DFT results

1. Sc2RbSbSe5 (P2_1/m): HSE06 hybrid DFT calculated minimum direct energy gap 1.91 eV